{"compound": "reaction Ru(hfac)2(CO)2(g) + BH3(g) → Ru(s) + BH2OC(CF3)(CHC(CF3)(O))(g) + Hhfac(g) + 2 CO(g)", "system": "Hhfac: hexafluoroacetylacetone (enol), hfac: hexafluoroacetylacetonate", "method": "optB88-vdW//rev-vdW-DF2", "remark": "this method missed its lab check, putting depositions too far uphill", "electronic reaction energy [eV]": 0.59, "reaction free energy with each gas at 1 bar (200 °C) [eV]": -1.10, "reaction free energy with each gas at 1 bar (300 °C) [eV]": -1.45, "reaction free energy with each gas at 1 bar (400 °C) [eV]": -1.78}